Calculated properties

compound & space group & system & method & remark & result \\
\hline
reaction of HF$_{2}$⁻ with Ge(OGeH$_{3}$)$_{3}$-GeH$_{3}$ in water breaking the Ge-Ge bond (cluster model of Ge under native GeOx) & - & 3 extra explicit H2O, [etchant] = 1 M, associative pathway & ωB97M-V/C-PCM//B3LYP-D4 & this method missed its lab check; the change with temperature is unreliable; rough, as its top isn't a saddle; ωB97M-V's barriers for Ge and SiGe are far above those from measured etch rates & log10 of the Eyring rate constant per bond (s⁻¹) at 80 °C and 1 M etchant -10.7 \\
clean amorphous Al$_{2}$O$_{3}$ surface & - & surface Al atom (bonded to 5 O; 2.5 Å below the adsorbate-free surface's top heavy atom) beside reacted InMe3 (split into C2H6In (on O) and CH3 (on Al)), areal coverage of 0.90 per square nanometer & PBEsol ΔSCF on r2SCAN+rVV10 geometries & its lab check passed, but had no case like this; one small patch, and a learned potential made the glass; other products may be lower & Al 2p3/2 BE shift from the substrate signal 0.50 eV \\
amorphous In-Ga-Zn-O (In:Ga:Zn = 2:1:1) & - & H atom (neighbours Zn at 1.64 Å (which has 3 O), Zn at 1.73 Å (3 O); nearest O at 2.67 and 2.71 Å) at an O vacancy with one H 2.3 Å away (charge -1; as H on metal; the missing O was bonded to 1 In, 1 Ga and 1 Zn; the metals nearest to the vacant site are Ga at 1.6 Å, In at 1.8 Å, Zn at 2.6 Å, Zn at 2.9 Å and Ga at 3.4 Å) & LAK on r2SCAN geometries & such values missed their lab check, which had only other elements; a learned potential made the glass; metals trap two of the electrons, and in HSE06 such forms are almost never as stable as charge +1 & ²H quadrupolar coupling constant (C_Q) 0.077 MHz; quadrupole asymmetry parameter η 0.25 \\
CH$_{3}$CH$_{2}$I* → CH$_{3}$CHI* + H* on Mo(110) precovered with 8.9 Cl/nm² & - & A = 1.12 nm² & RPBE//rev-vdW-DF2 & the layer rearranges into a higher form than its reference, and a lower one may exist; the reactant is unbound in this method, so this means little & reaction barrier measured from the adsorbed reactant 3.01 eV \\
acetylacetonate complex Rh(acac)(CO)$_{2}$* splitting into Rh(acac)(CO)* and CO* on Rh(211) precovered to 11.2 H per nm² & - & 1.78 nm² cell, acac: acetylacetonate & rev-vdW-DF2 & this method missed its lab check on clean surfaces' barriers & reaction barrier measured from the adsorbed reactant 0.13 eV; apparent activation energy relative to the gas-phase reactant -2.89 eV; ΔE$_{a}$,app (covered − clean), with gas-phase reference states 1.11 eV \\
organosilicate glass (SiCOH) with 25% of its bridges as Si-CH$_{2}$-Si (Si$_{32}$C$_{16}$O$_{48}$H$_{32}$ model) & - & reaction Si-C + HBr → Si-Br + H-C of one molecule with one Si-C bond, one representative 1.85 Å Si–C bond, first shell of attacked Si: 2 O + 2 C, of leaving C: 2 H + 2 Si at 110°, 110° and 111° from the bond, values at the reaction saddle point & r2SCAN+rVV10 & the glass is a bond-switching model & ν$_{imag}$ (rest of the glass frozen) 88 cm⁻¹; Si–C distance for the scissile bond (attacked to departing atom) 2.44 Å; r(Si_attacked–Br_molecule) 2.95 Å; interatomic distance between the reacting molecule's Br and the migrating H 2.27 Å; distance of the transferred hydrogen atom from the leaving carbon atom 1.14 Å \\
aqueous oxidation of the Si-As bond of SiH2(OH)-AsH2 (a cluster model of arsenic-doped silicon) by peracetic acid with HF & - & stepwise oxidation mechanism, with 3 additional explicit waters, etchant as a preformed complex at 1 M & PBE0-D3(BJ)/SMD//B3LYP-D4 & this method missed its lab check & Gibbs free energy of the reactant complex relative to the separated reactants at 25 °C 10.0 kJ/mol; G$_{rel}$ of the Si–O bond-forming, H-transfer transition state TS1 (25 °C, zero at separated reactants) 63.8 kJ/mol; ΔG$_{IM}$ relative to the sum of the isolated reactants (adduct intermediate, T = 25 °C) 61.6 kJ/mol; Gibbs free energy of TS2 relative to separated reactants (As–O formation, Si–As cleavage, O–O cleavage and 2 H transfers, 25 °C) 71.3 kJ/mol; Gibbs free energy change from the separated reactants to the product complex at 25 °C -367.7 kJ/mol \\
N substituting for O, with H added, near the a-Al$_{2}$O$_{3}$/a-InGaZn$_{4}$O$_{7}$ interface & - & in the amorphous InGaZn$_{4}$O$_{7}$, 2.2 Å away from interface 1 & TASK & one site in one model; one charge is only metastable; the glass itself may hold the carrier; the passivant doesn't stay bonded at the defect; includes a wider rearrangement of the stack; an unsure charge correction; its depth differs with its charge; the same calculation in HSE06 missed its lab check & defect level (+5/+4) above E$_{V}$ of a-InGaZn$_{4}$O$_{7}$ -0.04 eV \\
amorphous In-Ga-Zn oxide (In:Ga:Zn = 1:2:1) & - & Ga atom (bonded to 4 O; 3.48 Å from the defect) at interstitial H (charge -1; as H on metal; nearest metals Ga at 1.5 Å, Ga at 2.6 Å, Ga at 2.8 Å, Ga at 3.4 Å and Zn at 3.4 Å) & DFT (r2SCAN) & not checked against measurements; a learned potential made the glass; usually not the lowest form at this charge; includes a lasting rearrangement of the glass; without the cell's charged background, about 0.2 eV higher per unit of positive charge; with the core hole its sign may differ & Ga 1s binding energy shift in the initial-state approximation, relative to the Ga mean in the pristine film -0.20 eV; initial-state contribution to the Ga 1s binding energy shift, referenced to the same atom with no defect present 0.22 eV \\
reaction Ti(CH3)2Cp2* + H* → Ti(CH3)2(Cp)* + CpH* on Si/Ti-terminated C54-TiSi2(131) (axes a < b < c) & - & - & harmonic transition-state theory on optB88-vdW//rev-vdW-DF2 & the same calculation in rev-vdW-DF2 missed its lab check on barriers; the path may rise further; only an estimate, as no saddle converged & log10 of the site-normalized forward rate constant in s⁻¹ at unit coverages, 200 °C 6.7; log10 of the site-normalized forward rate constant in s⁻¹ at unit coverages, 300 °C 7.6; log10 of the site-normalized forward rate constant in s⁻¹ at unit coverages, 400 °C 8.3; log10 of the reverse rate constant in s⁻¹ at 300 °C, per site at unit coverages -1.7 \\
[Co(C$_{2}$H$_{4}$NO$_{2}$)(H$_{2}$O)$_{4}$]²⁺(aq) ⇌ [Co(C$_{2}$H$_{4}$NO$_{2}$)(OH)(H$_{2}$O)$_{3}$]⁺(aq) + H⁺(aq) & - & ligand, in any protonation state: glycinate & r2SCAN-D4/SMD//B3LYP-D4 with 12 explicit outer waters & the same calculation in ωB97M-V/SMD missed its lab check; the method's mean absolute error on like measurements is 2.6 log units & −log₁₀ K$_{a}$ (T = 25 °C) 6.1 \\
ZnInGaO4 & R3m & Ca on Zn's site, ordered model, neutral & HSE06 (partly with r2SCAN force constants) + T-matrix & not checked against measurements; the real, disordered material conducts heat much less well & lowest phonon scattering resonance frequency (sharp or broad) from phase-shift analysis 4.9 THz \\
GaAl$_{3}$P$_{4}$ & P$\bar{4}$3m, No. 215 & carbon-on-gallium substitution, chemically ordered alloy & r2SCAN with HSE06 band edges & a charge may not be stable; such peaks were too low in GaN; this method missed its lab check on levels & E$_{em}$ (radiative h⁺ capture, initial charge 0) 1.48 eV \\
H$_{2}$O* → OH* + H* on Ru(10$\bar{1}$5) with 1.2 chd per nm² & - & 1.69 nm² cell, chd: 1,3-cyclohexadiene & optB88-vdW//rev-vdW-DF2 & the same calculation in rev-vdW-DF2 missed its lab check on clean surfaces' barriers; the clean surface's cell may differ in width & ΔE$_{a}$,app (covered − clean), with gas-phase reference states 0.24 eV \\
titanium carbide (TiC) & Fm$\bar{3}$m, No. 225 & Be solute, rich limits from the elemental reference phases or the onset of spontaneous vacancy formation, neglecting secondary compound phases & RPBE on r2SCAN geometries & not checked against measurements & Q$_{int}$ (equilibrium, Ti-rich, from the most stable site) 2.08 eV; Q$_{int}$ (equilibrium, C-rich, from the most stable site) 1.94 eV \\
second intermediate in the aqueous cleavage of the Si-C bond of SiF3-CH=CH2 (a cluster model of a low-k film, as made or after a plasma) by F⁻ & - & 3 further explicit waters, etchant at 1 mol/L, associative path; at this point: adduct & ωB97M-V/SMD//B3LYP-D4 & - & Si–C(leaving group) Wiberg bond index 0.70; intrinsic atomic orbital (IAO) charge on the Si center 1.88 e; IAO atomic charge on the departing C atom -0.57 e; Wiberg bond order of the new Si–O bond 0.34 \\